Calculated properties

* cesium tantalate [#65]: SevenNet-0+D3(BJ) (machine-learned potential) bulk modulus B$_{0}$ 138 GPa
* Ni7Ag [Fm-3m]: DFT-PBEsol bulk modulus B$_{0}$ 208 GPa
* ZrSnSe$_{2}$Te$_{2}$ [#12]: DFT-PBEsol bulk modulus B$_{0}$ 37 GPa
* Hg$_{2}$SnGeSb$_{4}$ [#82]: SevenNet-0 (machine-learned potential) bulk modulus B$_{0}$ 36 GPa